With transition-state theory on optB88-vdW//r2SCAN+rVV10, we obtain for the reaction Hf(NEtMe)4 → HfC12H32N4(H)* (in which the surface's O-H bond parts, with what it took from the surface in brackets; Hf(NEtMe)4 = tetrakis(ethylmethylamido)hafnium) at a full inhibitor layer of trimethoxy(propyl)silane (bound by Si(nPr)(OMe)3 + H* → SiC5H13O2* + CH4O; 2.5 per nm²) on non-crystalline HfO2 with 6.7 surface OH groups per square nanometer (A = 1.19 nm², P = 10 Pa) (remark: not checked against measurements; an unconfirmed saddle; one patch of a glass that a learned potential made; other bonds change too; with estimated vibrations) a log10 of the back-reaction rate constant in s⁻¹ at 250 °C of 1.5.